First-principles data

| crystal | space group | case | theory | remark | ¹⁴N principal hyperfine coupling constant (smallest in magnitude) [MHz] | ¹⁴N HFC principal value Aii (second largest in magnitude) [MHz] | largest-magnitude principal value of the ¹⁴N hyperfine tensor [MHz] | core contribution to A_iso(¹⁴N) [MHz] |
|---|---|---|---|---|---|---|---|---|
| hexagonal boron nitride | - | defect pair of substitutional Al on the B site and substitutional Be on the B site (Al_B–Be_B), at the measured lattice, charge 0, spin 1/2, about C1 symmetry, nucleus: N with 3 B at 1.43 to 1.47 Å, 2.46 Å from the atom with the most spin | HSE | - | 1.14 | 1.51 | 5.93 | -1.44 |
| wurtzite aluminium nitride | - | defect pair of substitutional Ge on the Al site and substitutional Hf on the Al site (Ge_Al–Hf_Al), charge -1, spin 1/2, about Cs symmetry, nucleus: N with 3 Al at 1.86 to 1.89 Å and 1 Hf at 2.11 Å, 2.11 Å from the atom with the most spin, mean of 2 alike | HSE | - | 0.03 | 0.32 | 4.56 | -0.91 |
| disilicon dinitride oxide | No. 36 | defect pair of substitutional Al on the Si site and substitutional P on the Si site (Al_Si–P_Si), charge -1, spin 1/2, about C1 symmetry, nucleus: N with 2 Si at 1.69 to 1.70 Å and 1 P at 1.89 Å, 1.89 Å from the atom with the most spin | HSE | this charge is never the stable one | 84.8 | 85.3 | 116 | -8.73 |
| beta-trisilicon tetranitride | No. 176 | substitutional Rh on the Si site (Rh_Si), charge -2, spin 3/2, about Cs symmetry, nucleus: N with 2 Si at 1.65 Å and 1 Rh at 2.07 Å, 2.07 Å from the atom with the most spin | HSE | - | 10.3 | 11.9 | 14.5 | -1.60 |
| cubic diamond (carbon) | - | defect pair of a substitutional Mg atom and a substitutional N atom (Mg_C–N_C), charge +1, spin 1, about C3v symmetry, nucleus: N with 3 C at 1.49 Å and 1 Mg at 1.80 Å, part of the defect, 3.02 Å from the atom with the most spin | HSE | - | -1.73 | -1.73 | -1.78 | -0.03 |
| wurtzite GaN | P63mc | Pt on Ga's site, charge +1, spin 1, about Cs symmetry, nucleus: N with 3 Ga at 1.95 to 1.96 Å and 1 Pt at 2.11 Å, 2.11 Å from the atom with the most spin | HSE | the ground state is unsure | 9.89 | 13.5 | 32.0 | -8.46 |
| monoclinic zirconium(IV) oxide | - | defect pair of substitutional Mg on the Zr site and substitutional N on the O site (Mg_Zr–N_O), charge +2, spin 1/2, on the O site with 3 Zr at a mean 2.09 Å, about C1 symmetry, nucleus: N with 2 O at 1.31 to 1.36 Å, 1 Mg at 2.03 Å and 1 Zr at 2.63 Å, part of the defect and with the most spin | HSE | - | -4.44 | -6.42 | 96.8 | -33.1 |
| zinc-blende gallium monophosphide | No. 216 | defect pair of substitutional N on the P site and a P-site vacancy (N_P–V_P), charge 0, spin 1/2, about C1 symmetry, nucleus: N with 4 Ga at 2.03 to 2.06 Å, part of the defect, 2.06 Å from the atom with the most spin | HSE | this charge is never the stable one | 34.2 | 34.4 | 43.7 | -2.65 |